First-principles data

Compound  Space group  Method  Mean interband ε2 from 800 to 2500 nm
YPt3As  I4mm  r2SCAN meta-GGA  30
Ta2NbAl  P4/mmm  r2SCAN meta-GGA  39
Au7ZnAl2  I4/mmm  r2SCAN meta-GGA  51
TiVGeC  P63mc  r2SCAN meta-GGA  33
V2RhPtH  P4/mmm  r2SCAN meta-GGA  31
Sr6In5Sn  Cmmm  r2SCAN meta-GGA  27
Hf3RhPd2Al3  P-62m  r2SCAN meta-GGA  26
Y6BiAs3Se2  C2/m  r²SCAN+rVV10  2.3